bare (110)-oriented tungsten surface, surface W atom (bonded to 10 W, and to 2 C of the adsorbate; 0.2 Å above the adsorbate-free surface's top heavy atom) beside reacted tricarbonyl(2,3-dimethylbutadiene)ruthenium (split into C8H10O2Ru (on W) and CO (on W)), θ = 0.88 nm⁻² by PBEsol ΔSCF on r2SCAN+rVV10 geometries (remark: its lab check passed, but had no case like this; other products may be lower) => W 4f7/2 binding energy (referenced to the Fermi level, calibrated to one measured line) 31.23 eV, W 4f7/2 BE shift from the substrate signal -0.17 eV